DFT results

double perovskite Ba$_2$InNbO$_6$ by r²SCAN => magnetic moment 0.00 μB/atom
Y4N3 (R-3m) by linear response in r2SCAN => electron-phonon coupling λ 0.20
tetragonal ordered CuIn$_{0.5}$Ga$_{0.5}$Se$_2$ (I$\bar{4}$2m, No. 121), temperature: 300 by HSE => lattice thermal conductivity along c at 300 K by the Boltzmann equation in HSE06 5.46 W/(m K)
monoclinic BaLaMgRuO$_6$ (Cm, No. 8), (001) slab by r²SCAN (remark: may be polar) => surface energy 1.31 J/m2
monoclinic NaCuSe$_2$ (P2$_1$/c, No. 14), temperature: 600, bands: hse06, carriers: electrons, doping: 19 by strained cells' levels (r2SCAN, without spin-orbit coupling) => electrons' deformation potential 1.3 eV
rhombohedral Li$_6$UO$_6$ (R$\bar{3}$m, No. 166) by HSE => calculated least direct gap 4.06 eV, calculated band gap with spin-orbit coupling 3.70 eV
orthorhombic Nb$_2$Pd$_3$Se$_8$ (Pbam, No. 55) by r²SCAN => density 6.19 g/cm³, energy above competing phases -44 meV/atom, cohesive energy 4.22 eV/atom
Fe13Si3 (Pm-3m) by r²SCAN => magnetic moment 1.95 μB/atom